Calculated properties

HSE06@PBE run on ordered Ge0.5Sn0.5O2 in Cmmm, (100) surface, d_slab = 9.8 Å finished: calculated smallest direct gap = 1.946 eV